Simulation summary

## Ca2Au2Pb [P4/mbm], r2SCAN structure
r2SCAN+SOC results
ρλ along the a axis at constant λ: 21.8 ×10⁻¹⁶ Ω m²
c-axis ρ₀λ figure of merit in the constant-mean-free-path approximation: 14.1 ×10⁻¹⁶ Ω m²
resistivity scaling figure of merit ρλ (constant-λ approximation, from orientation-averaged σ): 18.4 ×10⁻¹⁶ Ω m²

## Li2PtSb [F-43m], r2SCAN structure
PBEsol results
ρ₀λ figure of merit in the constant-mean-free-path approximation: 11.6 ×10⁻¹⁶ Ω m²

## Ca2Cu2Ga [Immm], r2SCAN structure, axes a < b < c
HSE06 results
ρλ along the a axis at constant λ: 10.6 ×10⁻¹⁶ Ω m²
ρ₀λ product along b (constant mean free path approximation): 16.6 ×10⁻¹⁶ Ω m²
c-axis ρ₀λ figure of merit in the constant-mean-free-path approximation: 40.1 ×10⁻¹⁶ Ω m²
resistivity scaling figure of merit ρλ (constant-λ approximation, from orientation-averaged σ): 16.7 ×10⁻¹⁶ Ω m²

## Zr5AlSn3 [P63/mcm], r2SCAN structure
LAK results
ρλ along the a axis at constant λ: 36.1 ×10⁻¹⁶ Ω m²
c-axis ρ₀λ figure of merit in the constant-mean-free-path approximation: 12.1 ×10⁻¹⁶ Ω m²
resistivity scaling figure of merit ρλ (constant-λ approximation, from orientation-averaged σ): 21.7 ×10⁻¹⁶ Ω m²

## Mo3Te4 [R-3], r2SCAN structure
r2SCAN+SOC results
remark: its Fermi surface is small, so slight doping could change this greatly
ρλ along the a axis at constant λ: 136 ×10⁻¹⁶ Ω m²
c-axis ρ₀λ figure of merit in the constant-mean-free-path approximation: 219 ×10⁻¹⁶ Ω m²
resistivity scaling figure of merit ρλ (constant-λ approximation, from orientation-averaged σ): 156 ×10⁻¹⁶ Ω m²

## Zr2CS MAX phase [P63/mmc], r2SCAN structure
r2SCAN+SOC results
ρλ along the a axis at constant λ: 24.6 ×10⁻¹⁶ Ω m²
c-axis ρ₀λ figure of merit in the constant-mean-free-path approximation: 51.8 ×10⁻¹⁶ Ω m²
resistivity scaling figure of merit ρλ (constant-λ approximation, from orientation-averaged σ): 29.9 ×10⁻¹⁶ Ω m²

## Li2AgSn [Fm-3m], r2SCAN structure
LAK results
remark: the lattice has imaginary phonons at 295 K in one or more functionals
ρ₀λ figure of merit in the constant-mean-free-path approximation: 10.9 ×10⁻¹⁶ Ω m²

## face-centered cubic Li
RPBE results
remark: not checked against measurements
ρ₀λ figure of merit in the constant-mean-free-path approximation: 9.65 ×10⁻¹⁶ Ω m²

## Bi7Cu4S12 [C2/m], r2SCAN structure, axes b < c < a
LAK results
resistivity scaling figure of merit ρλ (constant-λ approximation, from orientation-averaged σ): 87.7 ×10⁻¹⁶ Ω m²

## La4As3 [I-43d], r2SCAN structure
PBEsol results
remark: without dispersion, so weakly bound layers or chains may lie too far apart
ρ₀λ figure of merit in the constant-mean-free-path approximation: 23.2 ×10⁻¹⁶ Ω m²

## Zr5Sn3Si [P63/mcm], r2SCAN structure
PBEsol results
ρλ along the a axis at constant λ: 35.8 ×10⁻¹⁶ Ω m²
c-axis ρ₀λ figure of merit in the constant-mean-free-path approximation: 13.7 ×10⁻¹⁶ Ω m²
resistivity scaling figure of merit ρλ (constant-λ approximation, from orientation-averaged σ): 23.3 ×10⁻¹⁶ Ω m²

## CaAuBi [P63mc], r2SCAN structure
r2SCAN+SOC results
remark: without dispersion, so weakly bound layers or chains may lie too far apart; its Fermi surface is small, so slight doping could change this greatly
ρλ along the a axis at constant λ: 148 ×10⁻¹⁶ Ω m²
c-axis ρ₀λ figure of merit in the constant-mean-free-path approximation: 240 ×10⁻¹⁶ Ω m²
resistivity scaling figure of merit ρλ (constant-λ approximation, from orientation-averaged σ): 169 ×10⁻¹⁶ Ω m²

## PtGe2 [Pnnm], r2SCAN structure, axes c < a < b
r2SCAN+SOC results
ρλ along the a axis at constant λ: 21.5 ×10⁻¹⁶ Ω m²
ρ₀λ product along b (constant mean free path approximation): 15.2 ×10⁻¹⁶ Ω m²
c-axis ρ₀λ figure of merit in the constant-mean-free-path approximation: 20.7 ×10⁻¹⁶ Ω m²
resistivity scaling figure of merit ρλ (constant-λ approximation, from orientation-averaged σ): 18.7 ×10⁻¹⁶ Ω m²

## Hf3Ni7 [P-1], r2SCAN structure, axes a < b < c
PBEsol results
resistivity scaling figure of merit ρλ (constant-λ approximation, from orientation-averaged σ): 21.1 ×10⁻¹⁶ Ω m²

## Zr4Al3 [P6/mmm], r2SCAN structure
LAK results
ρλ along the a axis at constant λ: 24.2 ×10⁻¹⁶ Ω m²
c-axis ρ₀λ figure of merit in the constant-mean-free-path approximation: 12.6 ×10⁻¹⁶ Ω m²
resistivity scaling figure of merit ρλ (constant-λ approximation, from orientation-averaged σ): 18.5 ×10⁻¹⁶ Ω m²

## Cu3AsSe4 [I-42m], r2SCAN structure
HSE06 results
remark: its Fermi surface is small, so slight doping could change this greatly
ρλ along the a axis at constant λ: 339 ×10⁻¹⁶ Ω m²
c-axis ρ₀λ figure of merit in the constant-mean-free-path approximation: 358 ×10⁻¹⁶ Ω m²
resistivity scaling figure of merit ρλ (constant-λ approximation, from orientation-averaged σ): 345 ×10⁻¹⁶ Ω m²

## ScAgGe [P-62m], r2SCAN structure
PBEsol results
ρλ along the a axis at constant λ: 107 ×10⁻¹⁶ Ω m²
c-axis ρ₀λ figure of merit in the constant-mean-free-path approximation: 43.8 ×10⁻¹⁶ Ω m²
resistivity scaling figure of merit ρλ (constant-λ approximation, from orientation-averaged σ): 72.2 ×10⁻¹⁶ Ω m²

## SrNi2Ge [P6_3/mmc], r2SCAN structure
r2SCAN results
ρλ along the a axis at constant λ: 7.46 ×10⁻¹⁶ Ω m²
c-axis ρ₀λ figure of merit in the constant-mean-free-path approximation: 94.3 ×10⁻¹⁶ Ω m²
resistivity scaling figure of merit ρλ (constant-λ approximation, from orientation-averaged σ): 10.8 ×10⁻¹⁶ Ω m²

## orthorhombic Ni2Ge, r2SCAN structure, axes b < a < c
PBEsol results
ρλ along the a axis at constant λ: 11.3 ×10⁻¹⁶ Ω m²
ρ₀λ product along b (constant mean free path approximation): 11.8 ×10⁻¹⁶ Ω m²
c-axis ρ₀λ figure of merit in the constant-mean-free-path approximation: 13.4 ×10⁻¹⁶ Ω m²
resistivity scaling figure of merit ρλ (constant-λ approximation, from orientation-averaged σ): 12.1 ×10⁻¹⁶ Ω m²

## Ta2N [P-3m1], r2SCAN structure
LAK results
ρλ along the a axis at constant λ: 11.5 ×10⁻¹⁶ Ω m²
c-axis ρ₀λ figure of merit in the constant-mean-free-path approximation: 7.23 ×10⁻¹⁶ Ω m²
resistivity scaling figure of merit ρλ (constant-λ approximation, from orientation-averaged σ): 9.63 ×10⁻¹⁶ Ω m²

## 1T'-TaTe2 [C2/m], r2SCAN structure, axes b < c < a
PBEsol results
remark: without dispersion, so weakly bound layers or chains may lie too far apart
resistivity scaling figure of merit ρλ (constant-λ approximation, from orientation-averaged σ): 39.8 ×10⁻¹⁶ Ω m²

## hexagonal TaB2, r2SCAN structure
r2SCAN+SOC results
ρλ along the a axis at constant λ: 6.11 ×10⁻¹⁶ Ω m²
c-axis ρ₀λ figure of merit in the constant-mean-free-path approximation: 5.62 ×10⁻¹⁶ Ω m²
resistivity scaling figure of merit ρλ (constant-λ approximation, from orientation-averaged σ): 5.94 ×10⁻¹⁶ Ω m²

## LiYGa4 [P-6m2], r2SCAN structure
HSE06 results
ρλ along the a axis at constant λ: 84.7 ×10⁻¹⁶ Ω m²
c-axis ρ₀λ figure of merit in the constant-mean-free-path approximation: 123 ×10⁻¹⁶ Ω m²
resistivity scaling figure of merit ρλ (constant-λ approximation, from orientation-averaged σ): 94.5 ×10⁻¹⁶ Ω m²

## TiNiGe [Pnma], r2SCAN structure, axes b < a < c
HSE06 results
remark: its Fermi surface is small, so slight doping could change this greatly
ρλ along the a axis at constant λ: 275 ×10⁻¹⁶ Ω m²
ρ₀λ product along b (constant mean free path approximation): 97.4 ×10⁻¹⁶ Ω m²
c-axis ρ₀λ figure of merit in the constant-mean-free-path approximation: 204 ×10⁻¹⁶ Ω m²
resistivity scaling figure of merit ρλ (constant-λ approximation, from orientation-averaged σ): 160 ×10⁻¹⁶ Ω m²